{"compound": "(-111)-oriented monoclinic ZrO2 after surface hydroxylation (4.5 × 10¹⁴ OH/cm² in bridging sites)", "system": "Cl atom (bonded to Mo, and to Zr of the surface; one of 2 alike) of intact adsorbed MoOCl4, adsorbate coverage of 0.75 per nm²", "method": "HSE06 ΔSCF on r2SCAN+rVV10 geometries", "remark": "its lab check passed, but had no case like this; a bond of the surface opens", "Cl 2p3/2 BE (vs. E_vac of the adsorbate-free surface, one-point calibration to experiment) [eV]": 203.13}
{"compound": "bare cubic TaN(100), distorted", "system": "Cl atom (in ClMoO2; bonded to Mo) of the adsorbed product of the step MoO2Cl2 → MoO2Cl* + Cl*, coverage 0.65 per nm²", "method": "RPBE ΔSCF on r2SCAN+rVV10 geometries", "remark": "its lab check passed, but had no case like this; the thin slab distorts; the surface is metastable, as it has a lower form; the program warned about the relaxation's electronic state; the slab is probably too thin, so it may be 0.4 eV off; the product may have lower forms", "binding energy of the Cl 2p3/2 photoemission line (zero at the Fermi level, calibrated using one measured line) [eV]": 198.23}
{"compound": "silicon (100) surface in the 2×1 reconstruction with one chlorine atom bonded to each dimer atom", "system": "surface Cl atom (bonded to Ta of the adsorbate; 2.2 Å above the adsorbate-free surface's top heavy atom) beside reacted TaF5 (turned into ClF5Ta (with Cl from the slab, on Si)), adsorbate coverage of 0.85 per nm²", "method": "r2SCAN ΔSCF on r2SCAN+rVV10 geometries", "remark": "its lab check passed, but had no case like this; other products may be lower", "Cl 2p3/2 BE (vs. E_vac of the adsorbate-free surface, one-point calibration to experiment) [eV]": 204.50}
{"compound": "pristine Ta(110)", "system": "Cl atom (bonded to 3 Ta of the surface) of the adsorbed product of the step BCl3 → BCl2* + Cl*, adsorbate coverage of 0.81 per nm²", "method": "r2SCAN ΔSCF on r2SCAN+rVV10 geometries", "remark": "its lab check passed, but had no case like this; the product may have lower forms", "binding energy of the Cl 2p3/2 photoemission line (zero at the Fermi level, calibrated using one measured line) [eV]": 199.71}
{"compound": "amorphous HfO2 with 6.7 OH groups/nm²", "system": "Cl atom (bonded to Sn, and to Hf of the surface) of intact adsorbed SnCl4, adsorbate coverage of 0.84 per nm²", "method": "PBEsol ΔSCF on r2SCAN+rVV10 geometries", "remark": "its lab check passed, but had no case like this; one small patch, and a learned potential made the glass", "Cl 2p3/2 BE (vs. E_vac of the adsorbate-free surface, one-point calibration to experiment) [eV]": 203.19}